Simulation summary

formula & symmetry & system & theory & remark & result \\
\hline
zinc-blende SiGe & F-43m & vacancy of Si, an ordered alloy, net spin 2 μB at charge 0 and 3 μB at charge -1, in a metastable form at charge 0 & DFT-HSE06 & the spin is unsure; such energies were too low in their lab check & vertical emission energy if radiative (electron capture at charge 0) 0.61 eV; vertical photoionization energy (electron release from charge -1) 0.82 eV; vertical emission energy if radiative (hole capture at charge -1) 0.27 eV; vertical photoionization energy (hole release from charge 0) 0.49 eV \\
alpha-Al2O3 & R-3c & interstitial C, net spin 1 μB at charge +1 and 0 μB at charge 0, in a metastable form at charge 0 & DFT-HSE06 & one charge is never the lowest (negative U); such energies were too low in their lab check & vertical emission energy if radiative (electron capture at charge +1) 0.82 eV; vertical photoionization energy (electron release from charge 0) 6.02 eV; vertical emission energy if radiative (hole capture at charge 0) 2.10 eV; vertical photoionization energy (hole release from charge +1) 7.29 eV \\
β-N4Si3 & P63/m, no. 176 & complex of a nitrogen-site vacancy and a silicon antisite on the nitrogen site (VN–SiN), on N bonded to 3 Si at 1.74 Å on average and N bonded to 3 Si at 1.74 Å on average, magnetization 1 μB per cell at charge -1 and 0 μB per cell at charge -2 & DD-r2SCAN & one charge is never the lowest (negative U); such values missed their lab check & vertical emission energy if radiative (electron capture at charge -1) 1.88 eV; vertical photoionization energy (electron release from charge -2) 3.47 eV; vertical emission energy if radiative (hole capture at charge -2) 3.48 eV; vertical photoionization energy (hole release from charge -1) 5.07 eV \\
monoclinic HfO2 & P21/c & La on Hf's site next to interstitial H, net spin 0 μB at charge 0 and 1 μB at charge -1 & DFT-r2SCAN & one charge is never the lowest (negative U); one charge would lose its carrier to a band; the host also self-traps holes; such energies were too low in their lab check & vertical emission energy if radiative (hole capture at charge -1) 3.92 eV \\
GaN (gallium nitride) & - & substitutional tungsten impurity at the gallium site (WGa), net magnetization 1 μB (q = +2), 2 μB (q = +1) & DFT-r2SCAN & such energies were too low in their lab check & vertical emission energy if radiative (electron capture at charge +2) 0.37 eV; vertical photoionization energy (electron release from charge +1) 1.53 eV; vertical emission energy if radiative (hole capture at charge +1) 0.84 eV; vertical photoionization energy (hole release from charge +2) 1.99 eV \\
monoclinic Ga2O3 & - & substitutional silver impurity at the gallium site (AgGa), on Ga bonded to 6 O at 2.00 Å on average, magnetization 1 μB per cell at charge -1 and 0 μB per cell at charge -2 & DD-r2SCAN & the host also self-traps holes; such values missed their lab check & vertical emission energy if radiative (hole capture at charge -2) 2.76 eV; vertical photoionization energy (hole release from charge -1) 5.45 eV \\
4H-CSi & - & substitutional beryllium impurity at the carbon site (BeC), C(k) site, total magnetization 3 μ_B (q = +1) and 2 μ_B (q = 0) & DFT-HSE06 & one charge is never the lowest (negative U); the same atoms are lower as another defect; the spin is unsure; such energies were too low in their lab check & vertical emission energy if radiative (electron capture at charge +1) 1.56 eV; vertical photoionization energy (electron release from charge 0) 2.48 eV; vertical emission energy if radiative (hole capture at charge 0) 0.67 eV; vertical photoionization energy (hole release from charge +1) 1.58 eV \\
Si & - & manganese interstitial defect (Mn_i), net magnetization 5 μB (q = +2), 4 μB (q = +1) & DFT-r2SCAN & such energies were too low in their lab check & vertical emission energy if radiative (electron capture at charge +2) 0.68 eV; vertical photoionization energy (hole release from charge +2) 0.09 eV \\